Computed values

ωB97X-D3(BJ) predicts that gaseous Mo(MeCp)(CO)2(NO)⁺ (doublet, cation of: dicarbonyl(methylcyclopentadienyl)(nitrosyl)molybdenum) has a Hirshfeld charge of the molybdenum atom of 0.48 e, a net charge on the methylcyclopentadienyl ligand from Hirshfeld population analysis of 0.28 e, a net Hirshfeld charge of each carbonyl (CO) ligand of 0.13 e, a Hirshfeld charge on the nitrosyl ligand of -0.03 e, a Hirshfeld spin on Mo of 0.86 and a Hirshfeld spin population on the MeCp ligand of 0.09. ωB97X-D3(BJ) gives gaseous Mo(PF3)5⁻ (doublet, anion of: pentakis(trifluorophosphine)molybdenum) a Hirshfeld charge of the molybdenum atom of -0.15 e, a least positive Hirshfeld charge on one trifluorophosphine ligand of -0.23 e, a most positive Hirshfeld charge on one trifluorophosphine ligand of -0.16 e, a Hirshfeld spin on Mo of 0.45, a lowest Hirshfeld spin population on one trifluorophosphine ligand of 0.01 and a highest Hirshfeld spin population on one trifluorophosphine ligand of 0.14.